Simulation summary

compound & space group & method & remark & energy of mixing from Y2Cu2Sn and Y2Ag2Sn in the Cmmm structure [meV/atom] \\
\hline
Y2CuAgSn & Pm & LDA & doubtful: it includes the strain energy of another functional's geometry & 8.733 \\
Y4Cu3AgSn2 & Cm & r²SCAN & doubtful: the cell and its end members may not have kept one structure & 11.60 \\